Computed values

When Hf5Mn4Ga [P4/mmm] is calculated with HSE, the density of states N(E) averaged over approximately EF ± 0.2 eV is 0.424 states/eV per atom, the electron spin polarization in an energy window around EF is -27.74 % and the maximum spin magnetic moment on a single atom is 4.091 μ_B.
We ran GGA-PBEsol on a neutral Al vacancy (site 3 of 4) in ScGaAl4N6 [P3m1] (36-atom cell) and found that its net spin magnetic moment per cell is 2.999 μ_B and its maximum spin magnetic moment on a single atom is 0.526 μ_B.
We ran GGA-PBEsol on hexagonal Zr5Sn3P (zirconium tin phosphide) [P63/mcm] and found that its density of states N(E) averaged over approximately EF ± 0.4 eV is 0.510 states/eV per atom.
When a neutral interstitial oxygen atom (O_{i}) in monoclinic intermetallic Hf2Fe7 [C2/m] (36-atom supercell) is calculated with HSE, the net spin magnetic moment per cell is 67.85 μ_B and the maximum spin magnetic moment on a single atom is 3.028 μ_B.
We ran HSE on HfRhAs [Pnma] (remark: doubtful: it includes the strain energy of another functional's geometry) and found that its formation energy from the elements is -1.23 eV per atom.
We ran HSE06+D3(BJ) on an antimony atom occupying a platinum lattice site (Sb_{Pt}) (site 3 of 3) in monoclinic Pt3 S1 Se7 Ti1 [Cm] (substitution level 1/6) and found that its calculated electronic gap between occupied and empty levels is 0.000 eV.
We ran r²SCAN on a silicon atom occupying a phosphorus lattice site (Si_{P}) (site 2 of 4) in monoclinic Al7 As4 In1 P4 [Pm] (substitution level 1/16) and found that its length of lattice vector a is 6.880 Å, its cell parameter along the b axis is 3.971 Å, its lattice parameter c is 13.12 Å, its ⟨dNN⟩ (dopant site, 4-fold coordination) is 2.424 Å and its per-atom volume change ΔV/V0 is 0.432 %.
When the (11-20) surface of Mg2YAs2 [P-3m1] (10.7 Å film) is calculated with GGA-PBEsol, the E_surf is 0.93 J m-2.
When HfTaS2Se2 [P3m1] is calculated with r2SCAN+D3(BJ), the length of lattice vector a is 3.560 Å and the lattice parameter c is 12.12 Å.
When S substituting for Te in Sc6CrTe2 [P-62m] (1 in 6) is calculated with DFT-LDA (remark: doubtful: it includes the strain energy of another functional's geometry), the substitutional energy is -0.75 eV.
When monoclinic As1 Be2 P3 Sn2 [C2] is calculated with r²SCAN, the length of lattice vector a is 12.23 Å, the cell parameter along the b axis is 5.463 Å and the lattice parameter c is 5.464 Å.
When an arsenic atom occupying an iridium lattice site (As_{Ir}) in Cu3Au-type TiIr3 (substitution level 1/24) is calculated with GGA-PBEsol, the substitutional energy is 0.26 eV.
We ran PBEsol+DMFT on rhombohedral intermetallic MoCu5 [R32] and found that its largest paramagnetic-state d-shell local moment at long times is 1.052 μ_B, its largest instantaneous d-shell moment m_inst is 2.088 μ_B and its quasiparticle mass enhancement factor m*/mb is 1.631.
When Mn8Al7As [I4/mmm] (close pair) is calculated with r²SCAN (remark: doubtful), the binding energy Eb of the defect pair (negative for attraction) is -0.293 eV.
When monoclinic intermetallic Y6AuAg5 [P2/m] is calculated with HSE, the density of states N(E) averaged over approximately EF ± 0.4 eV is 0.546 states/eV per atom.
When a neutral silicon-site vacancy (V_{Si}) (next to 3 Ni, 6 Si and 1 Ti) in rhombohedral Ti2CoNi2Si10 (titanium cobalt nickel silicide) [R-3m] (45-atom supercell) is calculated with HSE, the density of states N(E) averaged over approximately EF ± 0.4 eV is 0.258 states/eV per atom.